DFT results

When the (100) surface of In2GaTe3 [C2/m] (19.2 Å film) is calculated with DFT-LDA, the E_vac − E_F is 4.51 eV.

We ran GGA-PBEsol on the (110) surface of Zr2ZnIn [P4/mmm] (6.4 Å film) and found that its E_vac − E_F is 3.76 eV.

We ran r²SCAN on the (001) CrNbTe5 surface [No. 11] (film thickness 20.1 Å) and found that its E_vac − E_F is 4.62 eV.

When the (11-20) BMg surface [No. 166] (film thickness 7.8 Å) is calculated with WC, the E_vac − E_F is 4.03 eV.

We ran HISS on the (100) AgAl surface [No. 123] (film thickness 12.8 Å) and found that its E_vac − E_F is 4.12 eV.

We ran WC on the (110) surface of Fe4Co3PtNi2 [P4mm] (8.0 Å film) and found that its E_vac − E_F is 4.85 eV.

We ran DFT-LDA on the (100) GaGe2Ni2 surface [No. 59] (film thickness 8.0 Å) and found that its E_vac − E_F is 4.70 eV.

We ran HSE on the (11-20) BiC3Ti4 surface [No. 166] (film thickness 6.3 Å) and found that its E_vac − E_F is 3.55 eV.

When the (001) MgSrZn surface [No. 129] (film thickness 8.0 Å) is calculated with GGA-PBEsol, the E_vac − E_F is 2.36 eV.

When the (10-10) Au4LaMgZn2 surface [No. 166] (film thickness 5.1 Å) is calculated with r2SCAN+SOC, the E_vac − E_F is 3.76 eV.

We ran DFT-LDA on the (100) Ag2Au2BiSn surface [No. 107] (film thickness 6.2 Å) and found that its E_vac − E_F is 4.57 eV.

When the (100) NbPd7 surface [No. 139] (film thickness 7.8 Å) is calculated with GGA-PBEsol, the E_vac − E_F is 4.94 eV.